First-principles data

1. Si (elemental silicon), Ru_i, charge -1, spin 1/2, about D2d symmetry, nucleus: Si with 4 Si at 2.35 to 2.36 Å, 4.51 Å from the atom with the most spin, mean of 8 alike: hybrid DFT (HSE06) (remark: the isotropic part lacks core polarization) ²⁹Si isotropic hyperfine coupling constant -17.6 MHz, ²⁹Si anisotropic hyperfine parameter b (with A∥ = a + 2b) -1.42 MHz